DFT results

a shorted capacitor of wurtzite AlN (0001) between Ni-ended NiSi2(001) electrodes (8 cation planes thick, fluorite-type NiSi2 strained to fit the film, abrupt single-domain model, planes counted from the interface that the polarization points away from) was studied in r2SCAN+rVV10 (remark: not checked against measurements; an electrode reconstructed), where its out-of-plane polar shift between the cation and anion sublattices at cation layer 1 equals 0.55 Å, its out-of-plane polar shift between the cation and anion sublattices at cation layer 2 equals 0.58 Å, its out-of-plane polar shift between the cation and anion sublattices at cation layer 3 equals 0.58 Å, its out-of-plane polar shift between the cation and anion sublattices at cation layer 4 equals 0.58 Å, its out-of-plane polar shift between the cation and anion sublattices at cation layer 5 equals 0.58 Å and its out-of-plane polar shift between the cation and anion sublattices at cation layer 6 equals 0.58 Å. a ferroelectric Pca2_1 Hf₀.₅Zr₀.₅O₂(111) film sandwiched between Ru(0001) electrodes under short-circuit conditions (6 cation planes thick, ordered alloy, hcp Ru strained to fit the film, abrupt single-domain model, polarization counted from cubic fluorite, with 1/2 F added for each outermost cation at its top interface, polarized away from the top interface, planes counted from the interface that the polarization points away from) was studied in r2SCAN+rVV10 (remark: not checked against measurements), where its out-of-plane polar shift between the cation and anion sublattices at cation layer 1 equals 0.44 Å, its out-of-plane polar shift between the cation and anion sublattices at cation layer 2 equals 0.18 Å, its out-of-plane polar shift between the cation and anion sublattices at cation layer 3 equals 0.18 Å, its out-of-plane polar shift between the cation and anion sublattices at cation layer 4 equals 0.18 Å, its out-of-plane polar shift between the cation and anion sublattices at cation layer 5 equals 0.18 Å and its out-of-plane polar shift between the cation and anion sublattices at cation layer 6 equals 0.23 Å. Within r2SCAN+rVV10, a w-Al₀.₆₇Sc₀.₃₃N(0001) capacitor (Al(111) electrodes, shorted, V = 0) (6 cation planes thick, ordered alloy with zigzag chains of the rarer cation, fcc Al strained to fit the film, abrupt single-domain model, planes counted from the interface that the polarization points away from) (remark: not checked against measurements; an electrode reconstructed) is found to have an out-of-plane polar shift between the cation and anion sublattices at cation layer 1 of 0.49 Å, an out-of-plane polar shift between the cation and anion sublattices at cation layer 2 of 0.52 Å, an out-of-plane polar shift between the cation and anion sublattices at cation layer 3 of 0.52 Å, an out-of-plane polar shift between the cation and anion sublattices at cation layer 4 of 0.51 Å, an out-of-plane polar shift between the cation and anion sublattices at cation layer 5 of 0.50 Å and an out-of-plane polar shift between the cation and anion sublattices at cation layer 6 of 0.55 Å. a tetragonal PbTiO₃(001) thin film (space group P4mm) with platinum (001) top and bottom electrodes shorted together (21 cation planes thick, ending in TiO2, fcc Pt strained to fit the film, abrupt single-domain model, planes counted from the interface that the polarization points away from) was studied in r2SCAN+rVV10 (remark: not checked against measurements), where its out-of-plane polar shift between the cation and anion sublattices at cation layer 1 equals 0.28 Å, its out-of-plane polar shift between the cation and anion sublattices at cation layer 2 equals 0.42 Å, its out-of-plane polar shift between the cation and anion sublattices at cation layer 3 equals 0.33 Å, its out-of-plane polar shift between the cation and anion sublattices at cation layer 4 equals 0.44 Å, its out-of-plane polar shift between the cation and anion sublattices at cation layer 5 equals 0.33 Å and its out-of-plane polar shift between the cation and anion sublattices at cation layer 6 equals 0.44 Å. Within r2SCAN+rVV10, a P4mm BaTiO₃(001) ferroelectric capacitor with LaO-terminated LaNiO₃(001) top and bottom electrodes in short circuit (17 cation planes thick, ending in TiO2, cubic perovskite LaNiO3 strained to fit the film, abrupt single-domain model, planes counted from the interface that the polarization points away from) (remark: not checked against measurements) is found to have an out-of-plane polar shift between the cation and anion sublattices at cation layer 1 of 0.10 Å, an out-of-plane polar shift between the cation and anion sublattices at cation layer 2 of 0.07 Å, an out-of-plane polar shift between the cation and anion sublattices at cation layer 3 of 0.08 Å, an out-of-plane polar shift between the cation and anion sublattices at cation layer 4 of 0.06 Å, an out-of-plane polar shift between the cation and anion sublattices at cation layer 5 of 0.08 Å and an out-of-plane polar shift between the cation and anion sublattices at cation layer 6 of 0.06 Å. Within r2SCAN+rVV10, the SrNbO₃(001)/wz-AlN(0001)/SrNbO₃(001) heterostructure in short circuit with NbO₂ electrode termination at both interfaces (8 cation planes thick, cubic perovskite SrNbO3 strained to fit the film, abrupt single-domain model, planes counted from the interface that the polarization points away from) (remark: not checked against measurements; the electrode is strained by up to 5.7%; an electrode reconstructed) is found to have an out-of-plane polar shift between the cation and anion sublattices at cation layer 1 of 0.59 Å, an out-of-plane polar shift between the cation and anion sublattices at cation layer 2 of 0.57 Å, an out-of-plane polar shift between the cation and anion sublattices at cation layer 3 of 0.58 Å, an out-of-plane polar shift between the cation and anion sublattices at cation layer 4 of 0.58 Å, an out-of-plane polar shift between the cation and anion sublattices at cation layer 5 of 0.58 Å and an out-of-plane polar shift between the cation and anion sublattices at cation layer 6 of 0.58 Å. a shorted capacitor of tetragonal (P4mm) PbTiO3 (001) between Cr(001) electrodes (17 cation planes thick, ending in PbO, bcc Cr strained to fit the film, abrupt single-domain model, planes counted from the interface that the polarization points away from) was studied in r2SCAN+rVV10 (remark: not checked against measurements), where its out-of-plane polar shift between the cation and anion sublattices at cation layer 1 equals 0.60 Å, its out-of-plane polar shift between the cation and anion sublattices at cation layer 2 equals 0.39 Å, its out-of-plane polar shift between the cation and anion sublattices at cation layer 3 equals 0.54 Å, its out-of-plane polar shift between the cation and anion sublattices at cation layer 4 equals 0.37 Å, its out-of-plane polar shift between the cation and anion sublattices at cation layer 5 equals 0.50 Å and its out-of-plane polar shift between the cation and anion sublattices at cation layer 6 equals 0.35 Å. a metal-ferroelectric-metal stack of (111)-oriented Pca2_1 Hf₀.₅Zr₀.₅O₂ and Cr(111) electrodes at zero bias (6 cation planes thick, ordered alloy, bcc Cr strained to fit the film, abrupt single-domain model, polarization counted from cubic fluorite, planes counted from the interface that the polarization points away from) was studied in r2SCAN+rVV10 (remark: not checked against measurements; the electrode is strained by up to 6.0%), where its out-of-plane polar shift between the cation and anion sublattices at cation layer 1 equals 0.18 Å, its out-of-plane polar shift between the cation and anion sublattices at cation layer 2 equals 0.20 Å, its out-of-plane polar shift between the cation and anion sublattices at cation layer 3 equals 0.19 Å, its out-of-plane polar shift between the cation and anion sublattices at cation layer 4 equals 0.19 Å, its out-of-plane polar shift between the cation and anion sublattices at cation layer 5 equals 0.20 Å and its out-of-plane polar shift between the cation and anion sublattices at cation layer 6 equals 0.24 Å. Within r2SCAN+rVV10, a metal-ferroelectric-metal stack of (111)-oriented Pca2_1 ZrO₂ and Pt(111) electrodes at zero bias (6 cation planes thick, fcc Pt strained to fit the film, abrupt single-domain model, polarization counted from cubic fluorite, planes counted from the interface that the polarization points away from) (remark: not checked against measurements) is found to have an out-of-plane polar shift between the cation and anion sublattices at cation layer 1 of 0.12 Å, an out-of-plane polar shift between the cation and anion sublattices at cation layer 2 of 0.17 Å, an out-of-plane polar shift between the cation and anion sublattices at cation layer 3 of 0.16 Å, an out-of-plane polar shift between the cation and anion sublattices at cation layer 4 of 0.17 Å, an out-of-plane polar shift between the cation and anion sublattices at cation layer 5 of 0.16 Å and an out-of-plane polar shift between the cation and anion sublattices at cation layer 6 of 0.23 Å. Within r2SCAN+rVV10, a shorted capacitor of polar (Pca21) Hf0.5Zr0.5O2 (111) between Ir(111) electrodes (6 cation planes thick, ordered alloy, fcc Ir strained to fit the film, abrupt single-domain model, polarization counted from cubic fluorite, planes counted from the interface that the polarization points away from) (remark: not checked against measurements) is found to have an out-of-plane polar shift between the cation and anion sublattices at cation layer 1 of 0.13 Å, an out-of-plane polar shift between the cation and anion sublattices at cation layer 2 of 0.18 Å, an out-of-plane polar shift between the cation and anion sublattices at cation layer 3 of 0.18 Å, an out-of-plane polar shift between the cation and anion sublattices at cation layer 4 of 0.18 Å, an out-of-plane polar shift between the cation and anion sublattices at cation layer 5 of 0.17 Å and an out-of-plane polar shift between the cation and anion sublattices at cation layer 6 of 0.24 Å. Within r2SCAN+rVV10, a wurtzite GaN(0001) film sandwiched between Ta-terminated TaC(111) electrodes under short-circuit conditions (8 cation planes thick, rock-salt TaC strained to fit the film, single domain, planes counted from the interface that the polarization points away from) (remark: not checked against measurements; an interface reacted) is found to have an out-of-plane polar shift between the cation and anion sublattices at cation layer 1 of 0.62 Å, an out-of-plane polar shift between the cation and anion sublattices at cation layer 2 of 0.63 Å, an out-of-plane polar shift between the cation and anion sublattices at cation layer 3 of 0.63 Å, an out-of-plane polar shift between the cation and anion sublattices at cation layer 4 of 0.63 Å, an out-of-plane polar shift between the cation and anion sublattices at cation layer 5 of 0.63 Å and an out-of-plane polar shift between the cation and anion sublattices at cation layer 6 of 0.63 Å. a shorted capacitor of wurtzite Al0.67Sc0.33N (0001) between Zr-ended ZrN(111) electrodes (8 cation planes thick, ordered alloy with zigzag chains of the rarer cation, rock-salt ZrN strained to fit the film, abrupt single-domain model, planes counted from the interface that the polarization points away from) was studied in r2SCAN+rVV10 (remark: not checked against measurements), where its out-of-plane polar shift between the cation and anion sublattices at cation layer 1 equals 0.51 Å, its out-of-plane polar shift between the cation and anion sublattices at cation layer 2 equals 0.49 Å, its out-of-plane polar shift between the cation and anion sublattices at cation layer 3 equals 0.49 Å, its out-of-plane polar shift between the cation and anion sublattices at cation layer 4 equals 0.49 Å, its out-of-plane polar shift between the cation and anion sublattices at cation layer 5 equals 0.49 Å and its out-of-plane polar shift between the cation and anion sublattices at cation layer 6 equals 0.49 Å.